CuZr₂MoN₄ [P2₁/m] was studied in DFT (r2SCAN), where its crystallographic density D_x equals 6.76 g/cm³, its ΔE vs. competing phases equals 132 meV/atom, its atomization energy per atom equals 6.09 eV/atom and its electronic DOS g(E_F) equals 0.16 per eV per atom.
AgBi₂SbO₆ [Pbcn] was studied in r²SCAN+rVV10, where its formation enthalpy equals -1.32 eV/atom.